Calculated properties

Formula & Symmetry & System & Functional & Result \\
\hline
Ga6 In2 S1 Se7 & P3m1, trigonal & - & rVV10 & softest optical mode frequency at q = 0 (negative if unstable) 11.55 cm^-1 \\
Ba3BeN2O & P4/mmm & - & HSE & softest optical mode frequency at q = 0 (negative if unstable) 44.82 cm^-1 \\
Ag1 Hg1 P1 Se4 & Pc, monoclinic & - & r²SCAN & softest optical mode frequency at q = 0 (negative if unstable) 29.06 cm^-1; direction-averaged optical dielectric constant 8.380; n$_{avg}$ (long-wavelength limit, mean over directions) 2.895 \\
Al1 N2 Sc1 & P4/mmm, tetragonal & ε$_{biax}$ = +1.6% in the (001) plane, all other strains zero & GGA-PBEsol & softest optical mode frequency at q = 0 (negative if unstable) 124.7 cm^-1 \\
Au4 Ti1 & I4/m, tetragonal & -0.75% uniaxial deformation along [100] & r²SCAN & softest optical mode frequency at q = 0 (negative if unstable) 66.20 cm^-1 \\
Mg1 S1 Se1 Zn1 & P1, triclinic & cell parameters taken from MgCdSeS & PET-MAD-S 1.6 (machine-learned potential) & softest optical mode frequency at q = 0 (negative if unstable) 60.69 cm^-1 \\
Cd3 Se2 Te1 & Imm2, orthorhombic & - & HSE & softest optical mode frequency at q = 0 (negative if unstable) 40.73 cm^-1 \\
Al2 Mg1 O6 Ti1 & R3, rhombohedral & - & GGA-PBEsol & softest optical mode frequency at q = 0 (negative if unstable) 241.8 cm^-1; direction-averaged optical dielectric constant 4.196; n$_{avg}$ (long-wavelength limit, mean over directions) 2.048; birefringence n$_∥$ − n$_⊥$ relative to the optic axis -0.080 \\
Zn4SeTe3 & I-42m & - & GGA-PBEsol & softest optical mode frequency at q = 0 (negative if unstable) 56.15 cm^-1 \\
MgSnPAs & R3m & - & MACE-MPA-0 (machine-learned potential) & softest optical mode frequency at q = 0 (negative if unstable) 74.27 cm^-1 \\
Al5 N6 Sc1 & P3m1, trigonal & - & PET-OMAD-S (machine-learned potential) & softest optical mode frequency at q = 0 (negative if unstable) 89.75 cm^-1; average κ$_L$ at room temperature 100.2 W m-1 K-1; κ$_L$ (⊥ c, 300 K) 127.5 W m-1 K-1; c-axis component of the lattice thermal conductivity tensor at room temperature 45.48 W m-1 K-1; mean phonon thermal conductivity κ$_{ph}$ at room temperature, excluding phonon-isotope scattering 100.3 W m-1 K-1 \\
Rh2 Ti1 V3 & P4mm, tetragonal & - & PET-OMat-S (machine-learned potential) & softest optical mode frequency at q = 0 (negative if unstable) 90.41 cm^-1 \\
Ru1 V1 & Cmmm, orthorhombic & - & HSE & softest optical mode frequency at q = 0 (negative if unstable) -67.36 cm^-1 \\
Bi1 Sb1 Se1 Te2 & P2/m, monoclinic & - & rVV10 & softest optical mode frequency at q = 0 (negative if unstable) 39.26 cm^-1 \\
Mn1 Ta2 V2 W1 & P4mm, tetragonal & - & PET-OMat-S (machine-learned potential) & softest optical mode frequency at q = 0 (negative if unstable) 63.90 cm^-1 \\
Li2 Nb2 S1 Se3 & P3m1, trigonal & - & GGA-PBEsol & softest optical mode frequency at q = 0 (negative if unstable) 49.77 cm^-1 \\